Calculated properties

Q: What does scalar-relativistic r2SCAN give for an isolated neutral Nb–Rh atom pair (state: lowest found, ratio: interaction energy / unscreened nuclear repulsion energy) (remark: not checked against measurements)?
A: The screening function (1.3 Å apart) is 0.00181, the screening function (1.4 Å apart) is 0.00106, the screening function (1.5 Å apart) is 0.000541, the screening function (1.6 Å apart) is 0.000196, the screening function (1.8 Å apart) is -0.000173 and the screening function (2 Å apart) is -0.000303.